First-principles data

EAM (force field) predicts that FeAg₅PdCu₂ (Fmm2, #42) has a VRH shear modulus G of 38.40 GPa, a Young's modulus (Voigt–Reuss–Hill average) of 103.9 GPa, a largest normal-mode wavenumber at the simulation cell's Brillouin-zone center of 203.8 cm^-1, an excess enthalpy over a mechanical mixture of Fmmm FePd₆Cu₂ and Fmmm FeAg₆Cu₂ of 21.49 meV/atom, a Voigt-Reuss-Hill Poisson ratio ν_VRH of 0.353 and a polycrystalline longitudinal elastic wave velocity v_l of 4.113 km/s.